crystal; space group; functional; remark; result
Fe3Pt4Ga; Pmmm, orthorhombic; r2SCAN meta-GGA; -; "largest atomic magnetic moment 3.32 μB; spontaneous magnetization 1.11 T; abs(P(EF)) 52 %; magnetic energy difference ΔE = E_other − EFM (lowest-energy other order) 19 meV per magnetic atom"
Ba4Pt; P2/m, monoclinic; r²SCAN+rVV10; the magnetic order is undecided; "largest atomic magnetic moment 0.02 μB; spontaneous magnetization 0.02 T; abs(P(EF)) 11 %"
Bi8OsSb3S16Br4; C2/m, monoclinic; r²SCAN+rVV10; -; "largest atomic magnetic moment 0.27 μB; spontaneous magnetization 0.00 T; magnetic energy difference ΔE = E_other − EFM (lowest-energy other order) -11 meV per magnetic atom"
ZrNi4Sn; F-43m, cubic; r2SCAN meta-GGA; the magnetic order is undecided; "largest atomic magnetic moment 0.21 μB; spontaneous magnetization 0.09 T; abs(P(EF)) 24 %; magnetic energy difference ΔE = E_other − EFM (lowest-energy other order) 3 meV per magnetic atom"